DFT results

| formula | symmetry | system | functional | remark | result |
|---|---|---|---|---|---|
| the gas-phase dissociation CoH2⁺ (rearranged) → CoH⁺ + H | - | - | ωB97M-V//ωB97X-D3(BJ) | not checked against measurements | dissociation energy at 0 K 3.10 eV |
| amorphous SiO<sub>2</sub> with 4.1×10¹⁴ OH/cm² | - | tetrakis(dimethylamido)molybdenum adsorbed on a full inhibitor layer of acetic acid (bound by AcOH + OH* → C2H3O2* + H2O; 3.4 per nm²), less one molecule per cell,, 1.45 nm² of surface per supercell | HSE06-D3(BJ)//r2SCAN+rVV10 | not checked against measurements; one patch of a glass that a learned potential made; the slab has a lower form | molecular adsorption energy (negative if bound) -0.49 eV |
| amorphous InGaZnO4 of low density (5.53 g/cm³) | - | O atom (bonded to 5 Zn at 2.00 to 2.31 Å), defect-free, quenched sample 4 | LAK on r2SCAN geometries | such values missed their lab check; a learned potential made the glass | quadrupole coupling C_Q of ¹⁷O 2.59 MHz |
| elementary step *C<sub>6</sub>H<sub>6</sub> → *cyclo[CCHCHCHCHCH] + *H on the Mo(111) facet | - | - | RPBE//rev-vdW-DF2 | - | activation barrier from the adsorbed reactant 1.01 eV; energy of the transition state relative to the gas-phase reactant 0.58 eV |
| otherwise H-covered 4H-SiC(000-1) with bilayer steps | - | band of the Si-H stretch of SiH3 bonded to Si (the lower in wavenumber of 2 such; one mode per cell) at the reacting site after the step SiH4(g) → SiH3* + H* (at an atom of a step's edge and the lower terrace's nearest (bare Si and bare C); with very narrow terraces), computational cell 2.6 nm² in area | rev-vdW-DF2 | the product may have lower forms | mean length of the stretching bonds 1.506 Å |
| TiN | Fm-3m | [111] tensile test under a steady hydrostatic tensile preload of 2 GPa, otherwise free to deform, stress and strain zeroed after preloading | RPBE | not checked against measurements; in r2SCAN an instability sets in before the peak | ideal tensile strength (first peak of the true stress) 93.7 GPa; engineering tensile strain at the peak stress 42.5 % |
| diamond cubic Si | Fd-3m | zinc interstitial defect (Zn<sub>i</sub>), minimum-energy configuration at every charge state | DFT (r2SCAN) | - | transition level above valence band (+1/0) 0.38 eV; pressure coefficient of the transition level's height above the valence band (+1/0) -5 meV/GPa; pressure coefficient of the transition level's depth below the conduction band (+1/0) -12 meV/GPa |
| one NH<sub>3</sub> molecule + free-standing holey graphene (six-atom ring vacancy, 6 rim atoms each decorated with a single H) | - | - | r2SCAN+rVV10 | - | zero-point correction to the energy relative to the free gas (at the transition state for passing through) 0.129 eV |
| AlN(10-10), with one NH2 on each top Al and one H on each top N | - | reaction N-H* + WF6 → N-WF5* + HF (first ligand exchange), 0.93 nm² cell | transition-state theory on rev-vdW-DF2//r2SCAN+rVV10 | r2SCAN+rVV10 missed its lab check on barriers; other bonds change too | log10 of the rate constant of crossing the barrier in s⁻¹ (from the adsorbed state, 400 °C) 8.3 |
| 5-layer stack of BN in Ab Ca Bc Ab Ba stacking | - | stacking order: bottom → top, anions: uppercase | r2SCAN+rVV10 | not checked against measurements | interlayer binding energy (per interface) 21.48 meV/Å²; electrostatic potential step (vacuum above minus below) -368.9 mV; out-of-plane 2D polarization (positive upward) -3.266 pC/m |
| oxygen vacancy near the a-HfO<sub>2</sub>/a-InGa<sub>3</sub>Zn<sub>2</sub>O<sub>8</sub> interface | - | 6.3 Å from interface 1 on the amorphous InGa<sub>3</sub>Zn<sub>2</sub>O<sub>8</sub> side | hybrid DFT (HSE06) | one site in one model; a metastable level; the glass itself may hold the carrier; a nearby site is lower; a lower state of another sort isn't counted; a lower structure may be missing; this method missed its lab check | transition level above valence band of amorphous InGa3Zn2O8 (+2/+1) 2.75 eV |
| hydroxylated monoclinic HfO2(-111), with 2.3 terminal OH and 2.3 bridging OH per nm² | - | band of the O-H stretch of hydrogen-bonded OH bonded to two Hf (the lower in wavenumber of 2 such; one mode per cell) at the reacting site before the step (O)2HfCl2* + H2O → (O)2HfCl(OH)* + HCl (earlier: HfCl4 binds at O-H and loses Cl as HCl, then the grafted group loses Cl as HCl to another O-H), 1.3 nm² cell | r2SCAN+rVV10 | such values missed their lab check in r2SCAN+rVV10; rough for a hydrogen-bonded group | anharmonic wavenumber (Morse estimate) 2942 cm-1 |
| CoSi<sub>2</sub> | - | [11-2]-oriented open step edge on the (111) face, fluorite structure, unreconstructed, terraces terminated by a complete Si-Co-Si trilayer, single-layer step, from vicinal (375) with terrace width 9.4 Å, third most stable edge termination in PBEsol at mid-range chemical potentials, lowest-coordinated atom 4-fold Co, Si deficit of 1 per period relative to bulk plus terraces | r2SCAN+rVV10 on rescaled PBEsol geometries | this method missed its lab check | step formation energy per period (chemical potentials midway between the pure elements' limits) 2235 meV; step formation energy per length (chemical potentials midway between the pure elements' limits) 343.8 meV/Å; step formation energy per period (Co-rich, at pure Co's chemical potential) 1910 meV; step formation energy per period (Si-rich, at pure Si's chemical potential) 2559 meV |
| clean GaAs(110) surface | - | surface Ga atom (bonded to 3 As, and to Cl of the adsorbate; 0.2 Å below the adsorbate-free surface's top heavy atom) beside reacted SiH2Cl2 (split into ClH2Si (on As) and Cl (on Ga)), θ = 0.74 nm⁻² | PBEsol ΔSCF on r2SCAN+rVV10 geometries | its lab check passed, but had no case like this; its calibration, in a metal, may not carry over; other products may be lower | core-level Ga 2p3/2 binding energy (from the vacuum level of the adsorbate-free surface, calibrated to one measured line) 1121.81 eV |
| wurtzite-structure Al<sub>0.83</sub>Sc<sub>0.17</sub>N with 2.08% of its cation sites occupied by Y | - | σ = 0, single SQS configuration, Al<sub>39</sub>Sc<sub>8</sub>YN<sub>48</sub> | DFT (PBEsol) | - | static permittivity perpendicular to c (at fixed strain) 9.33; static permittivity along c (at fixed strain) 11.77 |
| fcc Cu(111) / L12 Al3Sc(111) junction | - | stack order bottom → top, 16:3 coincidence-lattice match, strained by at most 0.5%, twist angle 30° between consecutive crystals' close-packed rows | RPBE | the same calculation in r2SCAN missed its lab check; an idealized interface | work of adhesion (between the lower Cu and the upper Al3Sc) 1.98 J/m² |
| amorphous In-Ga-Zn-O (In:Ga:Zn = 1:2:1) | - | O atom (bonded to 1 In and 2 Ga; 3.27 Å from the defect) at an O vacancy (charge 0; the missing O was bonded to 2 Ga and 1 Zn; nearest metals Zn at 1.6 Å, Ga at 1.6 Å, Ga at 1.6 Å, Ga at 3.1 Å and Ga at 3.3 Å) | HSE06 on r2SCAN geometries | such values missed their lab check; a learned potential made the glass | quadrupole coupling C_Q of ¹⁷O 4.48 MHz |
| net deposition reaction WO<sub>2</sub>Cl<sub>2</sub> (g) + 12 SiHCl<sub>3</sub> (g) -> WSi<sub>2</sub> (s) + 8 SiCl<sub>4</sub> (g) + 2 SiCl<sub>3</sub>OH (g) + 5 H<sub>2</sub> (g) | - | - | RPBE//rev-vdW-DF2 | this method missed its lab check, putting depositions too far uphill | electronic reaction energy -1.90 eV; reaction free energy with each gas at 1 bar (200 °C) -2.01 eV; reaction free energy with each gas at 1 bar (300 °C) -2.03 eV; reaction free energy with each gas at 1 bar (400 °C) -2.06 eV |
| gas-phase dissociative ionization e⁻ + CH2NMe2 → NMe2 + CH2⁺ + 2 e⁻ | - | parent molecule: dimethylaminomethyl radical | r2SCAN-D4//ωB97X-D3(BJ) | not checked against measurements | thermochemical threshold energy at 0 K 14.42 eV |
| Au | Fm-3m | Mn on Au's site | PBEsol + defect scattering theory | the functionals differ widely | residual resistivity in the dilute limit 3.21 μΩ cm per at.% |
| gas-phase reaction HfCl4(NHMe2) → HfCl4 + HNMe2 | - | - | CCSD(T)//PBE0-D3(BJ) | not checked against measurements | bond dissociation enthalpy at 298 K 112.1 kJ/mol |
| gaseous ZrCl2Br2⁻ | - | doublet, anion of: dibromodichlorozirconium | ωB97X-D3(BJ) | - | Zr-Cl distance (center to ligand) 2.413 Å; Zr-Br distance (center to ligand) 2.570 Å; Br-Zr-Br angle 125 degrees; Br-Zr-Cl angle 102 degrees; Cl-Zr-Cl angle 128 degrees |
| gas-phase reaction Al(CH3)3 + Si(O)(OSiH3)2 → Al(OSi(CH3)(OSiH3)2)(CH3)2 | - | second reactant: a molecular model of a silanone, which is an Si=O; surface modeled: silica | r2SCAN-D4//ωB97X-D3(BJ) | not checked against measurements; the new group bends back onto the metal, which a surface may not allow | reaction enthalpy at 298 K -371.4 kJ/mol |
| copper–platinum neutral-atom pair in isolation | - | lowest-energy state found, zero impact parameter, as a function of c.m. collision energy | scalar-relativistic MP2 | not checked against measurements; lacks spin-orbit coupling, which matters here; less sure, as one determinant describes the pair poorly | distance of closest approach (at 30 eV) 1.349 Å |
| Cu | Fm-3m | helium interstitial defect (He<sub>i</sub>), competing low-energy geometry, He–Cu coordination number 6, d(He–nearest ideal Cu site) = 1.79 Å | DFT (r2SCAN) | - | vibrational energy ħω of He in the fixed host (lowest of three modes) 48 meV; vibrational energy ħω of He in the fixed host (middle of three modes) 48 meV; vibrational energy ħω of He in the fixed host (highest of three modes) 48 meV |
| TiSi<sub>2</sub> | Fddd | chlorine trapped by the silicon vacancy, chlorine with 5 Ti and 9 Si in its coordination shell | PBEsol on rescaled r2SCAN geometries | not checked against measurements | binding energy of interstitial Cl to the vacancy (positive if they attract, without zero-point energy) 5.37 eV; binding energy of interstitial Cl to the vacancy (positive if they attract, with zero-point energy from r2SCAN) 5.37 eV |
| amorphous indium zinc oxide with an atomic In:Zn ratio of 2:1 | - | O atom (bonded to 4 In; 3.45 Å from the defect) at an O vacancy holding one H (charge -1; as H on metal; the missing O was bonded to 3 In; nearest metals In at 1.5 Å, In at 2.1 Å, In at 2.4 Å, Zn at 2.4 Å and In at 3.6 Å) | DFT (r2SCAN) | such values missed their lab check; a learned potential made the glass; it may ionize in a larger cell; metals trap two of the electrons, and in HSE06 such forms are almost never as stable as charge +1; includes a lasting rearrangement of the glass | quadrupole coupling C_Q of ¹⁷O -1.69 MHz; field-gradient asymmetry η 0.69 |
| gas-phase electron-impact dissociative ionization ScCl<sub>3</sub>(AsH<sub>3</sub>) + e⁻ → Cl⁺ + ScCl<sub>2</sub>(AsH<sub>3</sub>) + 2e⁻ | - | - | CCSD(T)//ωB97X-D3(BJ) | not checked against measurements | thermochemical threshold energy at 0 K 18.41 eV |
| (0001)-oriented LaF<sub>3</sub> surface | - | reaction La* + 3 F* + CH3OH(g) → La vacancy + LaF2(OCH3)(g) + HF(g) at a top La atom (originally bonded to 9 F), periodic surface cell, 1.33 nm² in area | HSE06-D3(BJ)//r2SCAN+rVV10 | r2SCAN+rVV10 missed its lab check on which materials etch | overall reaction energy per atom removed 6.47 eV |
| alpha-GeSe | Pnma | Hf on Ge's site, with the pure elements as reservoirs | hybrid DFT (HSE06) | a hybrid suits this metal reservoir poorly; not checked against measurements | formation energy with Fermi level in mid gap -1.13 eV; most stable charge with Fermi level in mid gap 2 e; formation energy with Fermi level at valence band top (charge +2) -2.50 eV; formation energy with Fermi level at valence band top (charge +1) -1.69 eV; formation energy with Fermi level at valence band top (charge 0) -0.53 eV |
| Al | Fm-3m | in uniaxial strain normal to (110), lateral lattice held | DFT (r2SCAN) | - | strain energy (at 1.2% tensile strain) 1.1 meV/atom; strain energy (at 3% tensile strain) 6.2 meV/atom; strain energy (at 6% tensile strain) 22.3 meV/atom; strain energy (at 9% tensile strain) 45.4 meV/atom; strain energy (at 12% tensile strain) 73.3 meV/atom; strain energy (at 15% tensile strain) 104.4 meV/atom |
| WH_ads → W_ads + H_ads on the (110) surface of tungsten | - | - | harmonic transition-state theory on optB88-vdW//rev-vdW-DF2 | the same calculation in rev-vdW-DF2 missed its lab check on barriers | log10 of the forward rate constant in s⁻¹ (200 °C) 11.6; log10 of the forward rate constant in s⁻¹ (300 °C) 11.8; log10 of the forward rate constant in s⁻¹ (400 °C) 12.0; log10 of the backward rate constant in s⁻¹ (300 °C, per site at unit coverages) 9.9 |